Computed values

Mg5Al9 [R-3m], neutral Al vacancy (site 3 of 3), 56-atom cell, Mg-rich by HSE06 (remark: doubtful: it includes the strain energy of another functional's geometry) => formation energy 0.51 eV
chalcopyrite ZnGeP2 [I-42d], Ir substituting for Ge, 1 in 8 by r2SCAN (remark: doubtful) => total spin moment ms of the cell 1 Bohr magnetons, max. atomic spin moment ms 0.270 Bohr magnetons
ScHfIrCu [F-43m], (110) surface, 6.8 Å film by HSE06 => calculated electronic band gap 0.00 eV
TaNbGe [Pnma, #62] by PBEsol => volume per atom 16.7 Å³/atom
CsMnF4 [P4/n, #85], zinc-for-manganese substitution (Zn_Mn), 1 in every 4 substituted by PBEsol+DMFT => largest screened d-shell local moment in the paramagnetic phase 3.914 Bohr magnetons, highest instantaneous on-site magnetic moment of the d electrons 3.976 Bohr magnetons
ordered InTe0.4Se0.4S0.2 [R3m, #160], iodine-for-sulfur substitution (I_S), 1 in every 4 substituted by r2SCAN => lattice parameter a 4.217 angstrom, lattice constant c 54.19 angstrom, average bond length at the dopant site (6 nearest neighbors) 3.242 angstrom, volume change per atom 3.461 %
Ni2B (dinickel boride) [I4/mcm, #140], cadmium-for-nickel substitution (Cd_Ni), 1 in every 16 substituted by HSE06 => near-Fermi-level density of states (DOS, window half-width ≈ 0.4 eV) 0.349 states/eV per atom
Ti4Co5Ag [P4/mmm, #123], (110) surface plane, 4.2 Å slab by r2SCAN => calculated electronic band gap 0.00 eV